- PbUBr₆ [C2/c, No. 15]: r2SCAN+rVV10 magnetic moment at the U site 1.93 Bohr magnetons
- Y₂Co₁₇C [C2/m, No. 12]: DFT (r2SCAN) magnetic moment at the Y site -0.13 Bohr magnetons, magnetic moment at the C site 0.04 Bohr magnetons
- La5NiTe2 [Pbam]: r2SCAN+rVV10 magnetic moment at the Ni site 0.25 Bohr magnetons
- TlCaTiBr₆ [C2/c, No. 15]: r2SCAN+U+rVV10 magnetic moment at the Ti site 0.89 Bohr magnetons